Simulation summary

When the neutral gallium vacancy in GaNi2V (P6_3/mmc) (supercell size: 32 atoms, reference: pure elements) is calculated with MACE-MPA-0 (machine-learned potential), the formation enthalpy is 2.34 eV.
When a (1 1 0) slab of Ga4Cu2YCa (Amm2) (thickness t = 5.3 Å) is calculated with HSE06, the vacuum work function is 3.91 eV.
When the neutral bismuth vacancy in Bi3Ca5 (P6_3/mcm) (cell size N_atoms = 32) is calculated with r2SCAN, the mean radial displacement of the defect's first coordination shell (positive outward) is 0.014 Å and the max. displacement of host atoms is 0.226 Å.
We ran BEEF-vdW on a (1 0 0) slab of PbSr4Se5 (I4/m) (thickness t = 19.6 Å) and found that its CBM depth below vacuum is 2.57 eV.
We ran WC on magnesium replacing sodium in monoclinic NaOH (P2_1/m) (1/8 substitution) and found that its theoretical widest band gap in the vicinity of the Fermi level is 1.913 eV and its theoretical E_gap (HOMO-LUMO) is 0.000 eV.
When CoUPbBaO6 (F-43m) is calculated with PBEsol+U (remark: doubtful: the cell and its end members may not have kept one structure), the ΔH_mix relative to Ba2UCoO6 (Fm-3m) and Pb2UCoO6 (Fm-3m) is 1.188 meV atom⁻¹.
We ran BEEF-vdW on FeRu5Sc6 (C2/m) and found that its electronic density of states near the Fermi level (within about 0.4 eV) is 0.895 states/eV per atom, its spin polarization ratio near the Fermi energy is -33.55 % and its maximum local spin moment is 2.272 μ_B.
When a neutral B interstitial in Fe3Sn7 (Im-3m) (40-atom cell, Fe-rich) is calculated with SCAN+rVV10 (remark: doubtful: it includes the strain energy of another functional's geometry), the formation enthalpy is 1.38 eV.
When nitrogen replacing sulfur (4-fold site) in Pd3S8 (R-3) (1/24 substitution) is calculated with SevenNet-l3i5 (machine-learned potential), the substitutional energy is 1.76 eV.
We ran HSE06 on FeV3N (Cmcm) and found that its theoretical band gap is 0.00 eV.
We ran r2SCAN+SOC on a (1 1 0) slab of AuPt2Hf (P4/mmm) (thickness t = 12.2 Å) and found that its electronic density of states near the Fermi level (within about 0.2 eV) is 0.324 states/eV per atom.
We ran r2SCAN+SOC on In8Au2Ir2CaSr3 (Cm) (remark: doubtful: it includes the strain energy of another functional's geometry) and found that its ΔH_mix relative to Sr2IrAuIn4 (Amm2) and Ca2IrAuIn4 (Amm2) is 0.581 meV atom⁻¹.